Within PBEsol, Ga4Al2P5Sb (No. 6) is found to have a wavenumber of the lowest-lying optical phonon at the Brillouin zone centre (negative if imaginary) of 48.82 cm-1.

Within MS2, ordered W0.5Mo0.5S0.5Se1.5 (No. 156) is found to have a calculated band gap of 0.84 eV.

Within r2SCAN, the copper indium selenide CuInSe2 (No. 122) (constrained to the CuInS2 lattice) is found to have an average nearest-neighbor distance ⟨dNN⟩ of 2.347 Å and a ⟨d⟩ from the Se site to its 4 NNs of 2.402 Å.

the lanthanum yttrium scandium oxide La2YSc3O9 (No. 123) was studied in MACE-MPA-0 (machine-learned potential), where its atomic volume equals 13.3 Å3/atom.